Simulation summary

Calculations on a C atom (bonded to 3 H and C) of intact adsorbed butanal on pristine Mo(110) (surface coverage 0.89 nm⁻²) with RPBE ΔSCF on r2SCAN+rVV10 geometries (remark: not checked against measurements; the hole is probably overscreened in this small cell) yield a core-level C 1s binding-energy shift (relative to C bonded to 3 H and C in gaseous butanal, after adding the adsorbate-free surface's work function) of -1.15 eV. Calculations on SiH3OCH(CH2N(CH3)2)(CH3)_ad → dmap_ad + SiH3_ad at the (111) surface of NiSi2 (Si-terminated) (dmap: 1-dimethylamino-2-propoxide) with rev-vdW-DF2 (remark: this method missed its lab check; it probably has a faster way to split) yield an activation energy from the adsorbed reactant of 0.48 eV and an Ea,app (from the gas-phase reactant) of -0.42 eV. With RPBE//rev-vdW-DF2, we obtain for HN(CH3)2 on Si/Ti-terminated Ti5Si3(0001) (remark: the same calculation in rev-vdW-DF2 missed its lab check on binding energies; the program warned about an electronic state) a Gibbs free energy change on adsorption (harmonic) at 200 °C and 10 Pa of 0.62 eV, a Gibbs free energy change on adsorption (harmonic) at 300 °C and 10 Pa of 0.88 eV and a Gibbs free energy change on adsorption (harmonic) at 400 °C and 10 Pa of 1.13 eV. Calculations on LaNi2Ge2 in I4/mmm (r2SCAN structure) with HSE yield a ballistic-limit conductance per cross-sectional area, current crossing the (001) plane of 0.688 ×10¹⁵ S/m², a ballistic-limit conductance per cross-sectional area, current crossing the (100) plane of 0.581 ×10¹⁵ S/m², a ballistic-limit conductance per cross-sectional area, current crossing the (110) plane of 0.570 ×10¹⁵ S/m², a ballistic-limit conductance per cross-sectional area, current crossing the (101) plane of 0.639 ×10¹⁵ S/m² and a ballistic-limit conductance per cross-sectional area, current crossing the (111) plane of 0.605 ×10¹⁵ S/m². With HSE06-D3(BJ)//r2SCAN+rVV10, we obtain for the reaction SiMe2(NMe2)2 → SiMe2(NMe2)* + NMe2* (SiMe2(NMe2)2 = bis(dimethylamino)dimethylsilane) on a-TiO2 with a surface OH coverage of 4.1 per nm² (slab cell with a surface area of 1.46 nm²) (remark: r2SCAN+rVV10 missed its lab check on barriers; a lower path may exist; one patch of a glass that a learned potential made) a transition-state energy relative to the adsorbed state of 0.96 eV and a transition-state energy referenced to the reactants at infinite separation of -0.36 eV. With ωB97M-V//ωB97X-D3(BJ), we obtain for gaseous Ni(dmap)⁺ (triplet, cation of: (1-dimethylamino-2-propoxo)nickel) (remark: the singlet is spin-contaminated, so the true gap may differ much) a ΔE(triplet → singlet) excluding zero-point energy of 0.32 eV. With optB88-vdW//rev-vdW-DF2, we obtain for HCO(ads) on Al3Ti(110) with Al termination (remark: the same calculation in rev-vdW-DF2 missed its lab check) an E_form (ref. CH4(g), H2O(g), H2(g)) of 1.23 eV. With RPBE on rescaled r2SCAN geometries, we obtain for the V_Al–F complex in cubic PtAl2 in #225 (F coordinated by 2 Al, one Pt displaced from its lattice site onto the Al sublattice) (remark: not checked against measurements; a lower, broken-up form of the interstitial isn't counted) a binding energy of interstitial fluorine to the vacancy excluding ZPE (positive for attraction) of 0.88 eV and an Eb(F–vacancy) for interstitial F (positive = bound, incl. r²SCAN ZPE) of 0.89 eV. Calculations on substitutional arsenic on the indium site in rhombohedral ZnInGaO4 in #160 (using elemental reference phases for the atomic chemical potentials) with r2SCAN with HSE06 band edges (remark: not checked against measurements) yield a midgap formation energy of 1.16 eV and a lowest-formation-energy charge state at midgap of 2 e. With r2SCAN+rVV10, we obtain for an O vacancy near the interface of orthorhombic Hf0.5Zr0.5O2(100) on amorphous SiO2 (5.0 Å into the amorphous SiO2 from interface 1, total charge 0, reaction: Si-Si + H2O → Si-OH + H-Si) (remark: one path at one site in one model; may include a change elsewhere in the stack; not checked against measurements) an apparent reaction barrier measured from the isolated neutral site and gaseous H2O of 0.66 eV. With PBE0-D3(BJ)//ωB97X-D3(BJ), we obtain for gaseous IrO2Cl2⁺ (singlet, cation of: dichlorodioxoiridium) a singlet–triplet splitting ΔEST (triplet minus singlet, no ZPE) of 0.25 eV. With r2SCAN with HSE06 band edges, we obtain for substitutional iridium on the zinc site in wurtzite ZnO in #186 (remark: spin-orbit coupling matters here, and is left out; less sure for a partly filled d or f shell; an unsure finite-size correction; the host's gap may be too narrow) a (+2/+3) defect level above the top of the valence band of 0.69 eV and a (+2/+3) defect level below the bottom of the conduction band of 1.86 eV. Calculations on the gas-phase dissociative ionization e⁻ + SiF3(StBu) → SiF2(StBu) + F⁺ + 2 e⁻ with r2SCAN-D4//ωB97X-D3(BJ) (remark: not checked against measurements) yield a thermochemical onset at 0 K of 24.23 eV. Calculations on an isolated pair of neutral K and Cr atoms (lowest electronic state found, spin-unrestricted) with scalar-relativistic r2SCAN yield a ⟨S²⟩ at 0.5 Å of 0.75, a ⟨S²⟩ at 0.6 Å of 0.75, a ⟨S²⟩ at 0.7 Å of 0.75, a ⟨S²⟩ at 0.8 Å of 0.75, a ⟨S²⟩ at 0.9 Å of 0.76 and a ⟨S²⟩ at 1 Å of 3.76. Calculations on the gas-phase dissociative electron attachment e⁻ + AuMe3(PMe3) → AuMe2(PMe3) + CH3⁻ with B2GP-PLYP-D3(BJ)//ωB97X-D3(BJ) (remark: not checked against measurements) yield a thermochemical onset at 0 K of 2.49 eV. With optB88-vdW//rev-vdW-DF2, we obtain for cubic PdAl(201) surface in #198 (outer planes as cut: Al/Pd/Pd/Pd at depths of 0.0/0.2/0.4/0.8 Å) (remark: not checked against measurements) an E_surf (at mid-range chemical potentials) of 1.91 J m-2. With r2SCAN+rVV10, we obtain for the reaction B-N + H2O → B-OH + H-N of one molecule with one B-N bond in SiBCN glass (H atomic fraction 8%, model stoichiometry Si28B24N54C8H10) (in the activated complex formed at one typical 1.43 Å bond, where the attacked B has 3 N ligands and the departing N binds 3 B at 111° and 123° to that bond) (remark: the glass is a bond-switching model; the attacked bond doesn't fully break) a partial charge of the attacked boron from Bader analysis of 2.31 e, a leaving N Bader charge of -2.15 e, a net Bader charge on the reacting molecule's O of -1.32 e and a transferred-H Bader charge of 0.56 e. Calculations on vacant N site near the junction of Si3N4 with the (111) surface of Si (z = 2.2 Å into a-Si3N4 (z = 0 at interface 2), bonding neighbors: 3 Si) with r²SCAN (remark: one site in one model; the same calculation in HSE06 missed its lab check) yield an effective Hubbard correlation energy U of the defect at charge 0 of -1.27 eV. Calculations on orthorhombic PdSn in #62 (at the r2SCAN equilibrium geometry, lattice constants ordered b < a < c) with r2SCAN + Boltzmann transport with a constant mean free path (remark: this method missed its lab check; a component's sign depends on the scattering that is assumed) yield a 295 K ordinary Hall coeff. (low field, B along a, − for electrons, + for holes) of 0.291 ×10⁻¹⁰ m³/C, an ordinary RH (B ∥ b, B → 0, 295 K) of -4.67 ×10⁻¹⁰ m³/C, a 295 K low-field ordinary Hall coefficient (B along c, electrons negative, holes positive) of -0.196 ×10⁻¹⁰ m³/C and an ordinary Hall coefficient R0 in the weak-field limit at 295 K, averaged over directions (negative for electron-like carriers) of -1.52 ×10⁻¹⁰ m³/C. With HSE, we obtain for tetragonal ZrO2 in P42/nmc with Gd at 6.25% and Si at 3.12% of the cation sites and O vacancies at 1.56% of the O sites for charge neutrality (stress-free, Zr29Gd2SiO63 SQS supercell, one configuration) (remark: not checked against measurements; 4f levels left out) a calculated electronic band gap (counting any defect levels) of 5.68 eV. With r2SCAN molecular dynamics, we obtain for one impact of a neutral 15 eV Ar atom on non-crystalline SiO2 having 1.4 free OH groups per nm² of surface (incident along the normal, aimed at a point 0.1 Å from the highest Si atom, on a line that passes 1.28 Å from O at the top and 1.96 Å from H 0.1 Å above the top, slab at 0 K, depths below the host's highest atom, negative above it) (remark: one trajectory, not a mean; a learned potential made the glass) a depth z of the projectile 64.3 fs into the simulation of -0.93 Å, a depth z of the projectile 82.3 fs into the simulation of -1.45 Å, a depth z of the projectile 100.3 fs into the simulation of -1.98 Å and a depth z of the projectile 118.3 fs into the simulation of -2.51 Å. With r2SCAN+rVV10//rev-vdW-DF2, we obtain for the decomposition of surface-bound CH2C(O)CHC(CH2)O to surface-bound CH2C(O)CHC(CH)O and H on Rh(111) with 6.0 coadsorbed CO per nm² (lateral cell area: 1.01 nm²) (remark: the same calculation in rev-vdW-DF2 missed its lab check on clean surfaces' barriers; the slab's lower magnetic state isn't used) an activation energy from the adsorbed reactant of 1.19 eV, a reverse reaction barrier with respect to separately adsorbed products of 0.47 eV and a transition-state energy relative to that on the clean surface, both referenced to the gas phase of 0.22 eV. Calculations on the gas-phase reaction S(OH)2 → S(OH) + OH with a collision-limit estimate on ωB97M-V//PBE0-D3(BJ) (remark: not checked against measurements) yield an upper limit of log10 k∞ (k∞ in s⁻¹) at 200 °C of -16.4, an upper limit of log10 k∞ (k∞ in s⁻¹) at 300 °C of -10.4 and an upper limit of log10 k∞ (k∞ in s⁻¹) at 400 °C of -6.2. Calculations on one N2 molecule in amorphous-phase Si3N4 (most favorable site in one cell, center to nearest glass atom 2.52 Å before insertion, shortest contact after insertion 2.39 Å for N–N) with r2SCAN on r2SCAN+rVV10 geometries (remark: not checked against measurements; a learned potential made the glass; for the intact gas, which may also react with the glass) yield an E(host + dissolved gas) − E(host) − E(free gas) of 1.54 eV.